PBEsol on HSE06 bands+SOC predicts that holes in InAl₂N₃ [#36] (remark: Along at least one direction, the mobility isn't converged) has a conductivity mass at 300 K (a) of 3.1 m_e, a conductivity mass at 300 K (b) of 3.0 m_e and a conductivity mass at 300 K (c) of 1.2 m_e.

r²SCAN+rVV10 predicts that CuHg₂AlTe₄ [#31] has an energy above hull of 7 meV/atom, a cohesive energy of 2.69 eV/atom, a density of 6.80 g/cm³ and a formation energy with spin-orbit coupling of -0.275 eV/atom.

DFT-r2SCAN gives BaZn₂(BO₃)₂ [#19] a mean linear thermal expansion (100 K) of 3.9 ppm/K, a mean linear thermal expansion (200 K) of 6.5 ppm/K, a mean linear thermal expansion (300 K) of 7.6 ppm/K, a mean linear thermal expansion (400 K) of 8.3 ppm/K, a mean linear thermal expansion (500 K) of 8.7 ppm/K and a mean linear thermal expansion (700 K) of 9.2 ppm/K.

r²SCAN+rVV10 predicts that cadmium indium selenide [#111] (temp. 600 K) has a cubic forces at classical thermal displacements percent of harmonic of 29, a four phonon percent of heat carrying phonons scattering of 28 and a tunnelling percent of conductivity of 6.

DFT-r2SCAN gives TlBa2SbO6 [Fm-3m] (remark: has imaginary modes; without LO-TO splitting) a highest zone-center phonon of 731 cm⁻¹.

HSE06+SOC predicts that electrons in NbVO₅ [#129] has a Seebeck coefficient at 600 K (doping 1e+18 per cm³) of -662 μV/K, a Seebeck coefficient at 600 K (doping 1e+19 per cm³) of -464 μV/K, a Seebeck coefficient at 600 K (doping 1e+20 per cm³) of -268 μV/K and a Seebeck coefficient at 600 K (doping 1e+21 per cm³) of -87 μV/K.

DFT-r2SCAN gives M'-lutetium tantalate [#13] (temp. 300 K) a median free path (heat carriers) of 12 nm, a median speed (heat carriers) of 2.5 km/s and a median lifetime (heat carriers) of 5.6 ps.

r²SCAN+SOC gives K₂SrCdSb₂ [#26] (remark: The undoped crystal's own electrons and holes change the coefficient by 10 μV/K or more up to 10¹⁸ per cm³ at 600 K and up to 10¹⁹ at 900 K, and the second set's often at heavier doping and lower temperature too. Those values hang on the gap, and on giving electrons and holes the same relaxation time. r2SCAN usually makes a gap too narrow. HSE06 gives these bands a gap of 0.73 eV) a undoped Seebeck coefficient with scattering by density of states (300 K) of -924 μV/K, a undoped Seebeck coefficient with scattering by density of states (600 K) of -490 μV/K and a undoped Seebeck coefficient with scattering by density of states (900 K) of -334 μV/K.

r²SCAN+SOC predicts that Cu2MgSiTe3S [Cm] (remark: The undoped crystal's own electrons and holes change the coefficient by 10 μV/K or more up to 10¹⁸ per cm³ at 900 K, and the second set's often at heavier doping and lower temperature too. Those values hang on the gap, and on giving electrons and holes the same relaxation time. r2SCAN usually makes a gap too narrow. HSE06 gives these bands a gap of 1.62 eV) has a undoped Seebeck coefficient with scattering by density of states (600 K) of -473 μV/K and a undoped Seebeck coefficient with scattering by density of states (900 K) of -352 μV/K.

r²SCAN+U predicts that Ba₃Fe₂WO₉ [#164] (temp. 600 K) has a lattice thermal conductivity of 2.6 W/(m K), an isotopically pure lattice thermal conductivity of 2.6 W/(m K), a lattice thermal conductivity in 100 nm grains of 2.2 W/(m K), a lattice thermal diffusivity of 0.87 mm²/s, an isochoric heat capacity of 2.96 MJ/(m³ K) and a heat capacity weighted anharmonic linewidth percent of frequency of 5.0.

DFT-r2SCAN gives NaScSi₂O₆ [#15] (remark: without LO-TO splitting) a highest zone-center phonon of 1030 cm⁻¹.

DFT-r2SCAN gives Ag₃WO₃F₃ [#146] a powder d of 5.06 pm/V, a largest d with pump and harmonic polarised alike of 7.41 pm/V and a Miller ratio of 0.186 pm/V.

DFT-HSE06 predicts that MgIn₂SnO₆ [#146] has an electronic permittivity of 3.83, a refractive index of 1.96, a birefringence of 0.048, a reflectance below the gap of 0.105 and an electronic polarisability of 13.8 Å³ per formula unit.

r²SCAN+rVV10 predicts that CuIn2PSe2 [I-4m2] (at 600 K) has a frequency below which heat is carried in 100 nm grains (50%) of 41 cm-1 and a frequency below which heat is carried in 100 nm grains (90%) of 94 cm-1.

DFT-r2SCAN predicts that KLaSi(CN₂)₄ [#18] has a strongest Raman line of 2191 cm-1, a strongest Raman line percent of area of 19, a strongest Raman line efficiency of 180 ×10⁻⁹ per cm per sr, a total Raman efficiency of 960 ×10⁻⁹ per cm per sr and a mean electronic permittivity of 3.05.

DFT-HSE06 predicts that Ca₉O₂F₁₄ [#147] has an electronic permittivity of 2.19, a refractive index of 1.48, a birefringence of 0.007, a reflectance below the gap of 0.037 and an electronic polarisability of 24.6 Å³ per formula unit.